Q: What does optB88-vdW//rev-vdW-DF2 give for the reaction MoCp(CO)2(NO)* → MoCp(CO)2* + NO* on Mo(110) precovered with 11.4 O per nm² (1.75 nm² cell) (remark: the same calculation in rev-vdW-DF2 missed its lab check on clean surfaces' barriers; the layer has a lower arrangement that the search missed; the layer rearranges into a higher form than its reference, and a lower one may exist)?
A: The transition-state energy relative to the gas-phase reactant is -2.12 eV and the coverage-induced shift of the transition-state energy from its clean-surface value, both relative to the gas phase is 3.30 eV.

Task: estimate the RPBE//rev-vdW-DF2 result for the reaction Ru(EtCp)(dmpd)* → Ru(CH3C(CH)CHC(CH2)CH3)(EtCp)* + H* on Ru(10-15) precovered with 5.9 NH per nm² (1.69 nm² cell, dmpd: 2,4-dimethylpentadienyl) (remark: the layer rearranges into a higher form than its reference, and a lower one may exist; the search may have missed a lower arrangement of the layer).
Answer: transition-state energy relative to the gas-phase reactant 0.84 eV and coverage-induced shift of the transition-state energy from its clean-surface value, both relative to the gas phase 2.00 eV

Task: estimate the optB88-vdW//rev-vdW-DF2 result for the reaction Rh(acac)(cod)* → Rh(cod)* + acac* on Rh(111) precovered with 10.2 Si per nm² (1.57 nm² cell, acac: acetylacetonate, cod: 1,5-cyclooctadiene) (remark: the same calculation in rev-vdW-DF2 missed its lab check on clean surfaces' barriers; only an estimate, as no saddle converged).
Answer: transition-state energy relative to the gas-phase reactant -3.51 eV

Q: What does rev-vdW-DF2 give for the reaction SiHCl3* → SiCl3* + H* on Si-terminated MnP-type RhSi(011) (axes b < a < c) precovered with 3.8 CH2CHCH2 per nm² (1.58 nm² cell) (remark: this method missed its lab check on clean surfaces' barriers; the layer has a lower arrangement that the search missed; the layer rearranges into a higher form than its reference, and a lower one may exist; any barrier to entering the layer is left out; further bonds break past the saddle)?
A: The transition-state energy relative to the gas-phase reactant is 0.03 eV.

Task: estimate the RPBE//rev-vdW-DF2 result for the reaction SiH3N(CH3)2* → SiH2N(CH3)2* + H* on Si-terminated CoSi2(111) precovered with 9.0 Cl per nm² (1.12 nm² cell) (remark: the surface itself rearranges; the layer rearranges into a higher form than its reference, and a lower one may exist; may include a further rebuilding of the surface).
Answer: transition-state energy relative to the gas-phase reactant 2.09 eV

Task: estimate the r²SCAN+rVV10//rev-vdW-DF2 result for the reaction IrCp(CO)2* → Ir(cyclo[CCHCHCHCH])(CO)2* + H* on Ir(111) precovered with 5.6 CO per nm² (1.61 nm² cell) (remark: the same calculation in rev-vdW-DF2 missed its lab check on clean surfaces' barriers).
Answer: transition-state energy relative to the gas-phase reactant -2.49 eV and coverage-induced shift of the transition-state energy from its clean-surface value, both relative to the gas phase 0.98 eV

Task: estimate the RPBE//rev-vdW-DF2 result for the SiH₃CH₃* → CH₃* + SiH₃* step on Si-terminated TaSi₂(10-12) already holding 3.9 N(CH₃)₂* per nm² (1.53 nm² cell) (remark: the layer rearranges into a higher form than its reference, and a lower one may exist; only an estimate, as no saddle converged).
Answer: transition-state energy relative to the gas-phase reactant 3.64 eV

Task: estimate the RPBE//rev-vdW-DF2 result for the reaction Si2H6* → 2 SiH3* on Ni/Si-terminated NiSi(010) (axes b < a < c).
Answer: transition-state energy relative to the gas-phase reactant -0.22 eV